DFT results

Q: What does DFT-PBEsol give for In3AlN4 [Amm2] (remark: without LO-TO splitting)?
A: The top zone-centre optical mode is 626 cm⁻¹.

Q: What does DFT-r2SCAN give for BaPdZn2Ga [Imm2] (at 2 GPa)?
A: The a-axis length is 4.485 angstrom, the lattice parameter b is 4.488 angstrom, the lattice parameter c is 10.41 angstrom, the ρ is 7.038 g/cm³ and the average nearest-neighbor distance ⟨dNN⟩ is 2.720 angstrom.